When gaseous Ag(MeCp)⁺ (doublet, cation of: (methylcyclopentadienyl)silver) is calculated with ωB97X-D3(BJ), the center-to-ligand d_min(Ag–C) is 2.238 angstrom and the center-to-ligand d_max(Ag–C) is 3.521 angstrom.